## monoclinic CdBiSb (C2/m)
r2SCAN+rVV10 results
ΔEf: 0.07 eV/atom